At the rev-vdW-DF2//r2SCAN+rVV10 level, the reaction Al(CH3)3(g) + NH2* → NH(Al(CH3)2)* + CH4(g) (exchange with a surface group; the two bonds swap partners) at a surface Al atom on AlN(0001) with co-adsorbed H on surrounding sites (θ_H = 0.75 ML, neighbouring Al site occupied by H, cell area 1.00 nm²) (remark: not checked against measurements; the surface rearranged as it relaxed) shows a precursor-state adsorption energy before reaction (negative = bound) of -1.61 eV.

At the r2SCAN ΔSCF on r2SCAN+rVV10 geometries level, a surface O atom (bonded to Ti, and to Zr of the adsorbate; level with the adsorbate-free surface's top heavy atom) beside reacted Zr(NMe2)4 (turned into C8H26N4Zr (with H2 from the slab, on O)) on hydroxylated anatase TiO2(001) at a terminal OH coverage of 4.7 nm⁻² (θ = 0.78 nm⁻²) (remark: its lab check passed, but had no case like this; the real surface's full reconstruction is left out; other products may be lower) shows a binding energy Eb of the oxygen 1s level with respect to the vacuum level of the surface without adsorbates (calibrated to one measured line) of 535.34 eV, an EB(O 1s) − EB(substrate O 1s) of -0.31 eV, an initial-state term of ΔEB(O 1s) relative to the substrate line of -0.55 eV and a final-state contribution to the O 1s core-level shift relative to the substrate peak of 0.24 eV.

At the B3LYP-D4/C-PCM with 12 explicit outer waters level, aqueous [SiO(C6H5O)(OH)2]⁻ (tetrahedral, singlet, ligand bound by 1 phenolic O; ligand, in any protonation state: phenolate) shows a mean Si–O bond length to the ligand's phenol group of 1.675 angstrom, a mean distance from silicon to its oxo oxygen atoms of 1.585 angstrom, a mean Si–OH bond distance of 1.647 angstrom, a number of H-bonds donated by the solute to the outer waters of 2 and a number of H-bonds accepted by the solute from the outer waters of 5.

At the RPBE level, cobalt metal (Co) in P63/mmc, hexagonal (pure shear stress on the (10-10) plane in the [-12-10] direction) shows a true shear stress τ at γ = 14% of 5.80 GPa.